crystal & system & functional & remark & result \\
\hline
aqueous-phase reaction of OH⁻ with the hydrogen-terminated Si10 cage that cleaves the SiH-Si bond at a corner representing the (111) surface & 3 further explicit waters, etchant at 1 mol/L, direct path with no adduct & LC-ωPBE-D3(BJ)/SMD//B3LYP-D4 & this method missed its lab check; the change with temperature is unreliable & log10 of the reaction rate per bond in 1/s from the Eyring equation at 80 °C with 1 M etchant -0.2 \\
Si–O bond cleavage in the low-k organosilicate cluster model Si(CH3)3–OSiH3 by HF with H3PO4 in aqueous solution & 3 further explicit waters, etchant at 1 mol/L, its parts already together, direct path with no adduct & LC-ωPBE-D3(BJ)/SMD//B3LYP-D4 & this method missed its lab check; the change with temperature is unreliable & log10 of the reaction rate per bond in 1/s from the Eyring equation at 80 °C with the preassociated etchant complex at 1 M -3.5; log10 of the reaction rate per bond in 1/s from the Eyring equation at 160 °C with the preassociated etchant complex at 1 M -2.4 \\
the aqueous cleavage of the Si-C bond of Si(OH)3-CH2SiH3 (a cluster model of SiC or SiCO) by OH⁻ & 3 further explicit waters, etchant at 1 mol/L, associative path & r2SCAN-D4/SMD//B3LYP-D4 & this method missed its lab check; the change with temperature is unreliable & log10 of the reaction rate per bond in 1/s from the Eyring equation at 80 °C with 1 M etchant -2.0 \\
the aqueous cleavage of the Nb-O bond of NbO(OH)2-ONbO(OH)2 (a cluster model of Nb2O5) by acid hydrolysis with H3O⁺ & 3 further explicit waters, etchant at 1 mol/L, hydrolysis & PBE0-D3(BJ)/SMD//B3LYP-D4 & this method missed its lab check; the change with temperature is unreliable; rough, as its top isn't a saddle; the metal has fewer neighbors than in many solids, so may react far more easily than its film; the metal may hold too few waters; ωB97M-V's barriers on metals are below measured ones; forms with a further bridge, which can be much lower, were left out & log10 of the reaction rate per bond in 1/s from the Eyring equation at 80 °C with 1 M etchant 5.4; log10 of the reaction rate per bond in 1/s from the Eyring equation at 160 °C with 1 M etchant 4.5 \\
Y(OH)2(H2O)–OY(OH)2(H2O) + H2O (aqueous Y–O cleavage, Y2O3 cluster model) & 3 further explicit waters, in pure water, hydrolysis & LC-ωPBE-D3(BJ)/SMD//B3LYP-D4 & this method missed its lab check; the change with temperature is unreliable; rough, as its top isn't a saddle; the metal has fewer neighbors than in many solids, so may react far more easily than its film; the metal may hold too few waters; ωB97M-V's barriers on metals are below measured ones; forms with a further bridge, which can be much lower, were left out & log10 of the reaction rate per bond in 1/s from the Eyring equation for pure water at 80 °C 7.6; log10 of the reaction rate per bond in 1/s from the Eyring equation for pure water at 160 °C 8.6 \\
water attack on Si(SiH3)2F-H (a cluster analogue of silicon) with Si–H bond rupture in aqueous media & 3 further explicit waters, in pure water, associative path & LC-ωPBE-D3(BJ)/SMD//B3LYP-D4 & this method missed its lab check; the change with temperature is unreliable & log10 of the reaction rate per bond in 1/s from the Eyring equation for pure water at 80 °C 0.7; log10 of the reaction rate per bond in 1/s from the Eyring equation for pure water at 160 °C 1.5 \\
Si–C bond-breaking reaction of Si(OH)2F-CH2SiH3 (a cluster modeling SiC or SiCO) with F⁻ in water & 3 further explicit waters, etchant at 1 mol/L, associative path & ωB97M-V/C-PCM//B3LYP-D4 & this method missed its lab check; the change with temperature is unreliable & log10 of the reaction rate per bond in 1/s from the Eyring equation at 80 °C with 1 M etchant -8.5 \\
aqueous-phase oxidation of SiH2(SiH3)-SiH3 (a model cluster for silicon) by ClO⁻ at the Si-Si bond & 3 further explicit waters, etchant at 1 mol/L, multistep oxidation & DLPNO-CCSD(T)/CBS//B3LYP-D4 plus ωB97M-V/SMD solvation & this method missed its lab check; the change with temperature is unreliable & log10 of the reaction rate per bond in 1/s from the Eyring equation at 80 °C with 1 M etchant 2.0 \\
aqueous cleavage of the Sn-O bond of Sn(CH3)(OH)2-OSn(OH)2CH3 (a cluster model of a tin-oxo resist) by HF2⁻ with NH4⁺ & 3 further explicit waters, etchant at 1 mol/L, its parts already together, a path on which the metal first binds the new group & ωB97M-V/C-PCM//B3LYP-D4 & this method missed its lab check; the change with temperature is unreliable; the metal has fewer neighbors than in many solids, so may react far more easily than its film; the metal may hold too few waters; ωB97M-V's barriers on metals are below measured ones; forms with a further bridge, which can be much lower, were left out & log10 of the reaction rate per bond in 1/s from the Eyring equation at 80 °C with the preassociated etchant complex at 1 M 6.3 \\
the aqueous cleavage of the Si-Si bond of SiH2-Si on an edge of a ten-atom cage cut from silicon and capped with H, as on a (100) face (a cluster model of silicon) by HF2⁻ & 3 further explicit waters, etchant at 1 mol/L, associative path & PBE0-D3(BJ)/SMD//B3LYP-D4 & this method missed its lab check; the change with temperature is unreliable; rough, as its top isn't a saddle; B3LYP-D4 and ωB97M-V disagree, so the saddle may be misplaced & log10 of the reaction rate per bond in 1/s from the Eyring equation at 80 °C with 1 M etchant -3.9 \\
aqueous cleavage of the Sn-O bond of Sn(CH3)(OH)2-OSn(OH)2CH3 (a cluster model of a tin-oxo resist) by HF2⁻ & 3 further explicit waters, etchant at 1 mol/L, a path on which the metal first binds the new group & LC-ωPBE-D3(BJ)/SMD//B3LYP-D4 & this method missed its lab check; the change with temperature is unreliable; the metal has fewer neighbors than in many solids, so may react far more easily than its film; the metal may hold too few waters; ωB97M-V's barriers on metals are below measured ones; forms with a further bridge, which can be much lower, were left out & log10 of the reaction rate per bond in 1/s from the Eyring equation at 80 °C with 1 M etchant 8.7 \\
the aqueous cleavage of the Si-O bond of Si(OH)3-OSi(OH)3 (a cluster model of SiO2) by two HF & 3 further explicit waters, etchant at 1 mol/L, its parts already together, associative path & PBE0-D3(BJ)/SMD//B3LYP-D4 & this method missed its lab check; the change with temperature is unreliable & log10 of the reaction rate per bond in 1/s from the Eyring equation at 80 °C with the preassociated etchant complex at 1 M 3.5 \\
the aqueous cleavage of the Si-N bond of Si(NHSiH3)2(OH)-NHSiH3 (a cluster model of silicon nitride) by F⁻ & 3 further explicit waters, etchant at 1 mol/L, associative path & DLPNO-CCSD(T)/CBS//B3LYP-D4 plus ωB97M-V/SMD solvation & this method missed its lab check; the change with temperature is unreliable; ωB97M-V's Si-N barriers are far below those from measured etch rates & log10 of the reaction rate per bond in 1/s from the Eyring equation at 80 °C with 1 M etchant 0.5 \\
cleavage of the Ge–Ge bond in GeHF2-GeH3 (Ge cluster model) by F⁻ in aqueous solution & 3 further explicit waters, etchant at 1 mol/L, associative path & LC-ωPBE-D3(BJ)/SMD//B3LYP-D4 & this method missed its lab check; the change with temperature is unreliable; B3LYP-D4 and ωB97M-V disagree, so the saddle may be misplaced; ωB97M-V's barriers for Ge and SiGe are far above those from measured etch rates & log10 of the reaction rate per bond in 1/s from the Eyring equation at 80 °C with 1 M etchant -10.6 \\
wet-etch step in which NH3 in water breaks the Ga-O bond of the Ga2O3 cluster model Ga(OH)2(H2O)-OGa(OH)2(H2O) & 3 further explicit waters, etchant at 1 mol/L, a path on which the metal first binds the new group & LC-ωPBE-D3(BJ)/SMD//B3LYP-D4 & this method missed its lab check; the change with temperature is unreliable; the metal has fewer neighbors than in many solids, so may react far more easily than its film; the metal may hold too few waters; ωB97M-V's barriers on metals are below measured ones; forms with a further bridge, which can be much lower, were left out & log10 of the reaction rate per bond in 1/s from the Eyring equation at 80 °C with 1 M etchant 6.8 \\
acid hydrolysis of the B-O bond in B(OH)F-OSi(OH)3 (a borosilicate glass cluster model) with H3O⁺ in aqueous solution & 3 further explicit waters, etchant at 1 mol/L, associative path & r2SCAN-D4/SMD//B3LYP-D4 & this method missed its lab check; the change with temperature is unreliable; probably too high, as the hydronium must stay beside the bond & log10 of the reaction rate per bond in 1/s from the Eyring equation at 80 °C with 1 M etchant 3.2; log10 of the reaction rate per bond in 1/s from the Eyring equation at 160 °C with 1 M etchant 2.9 \\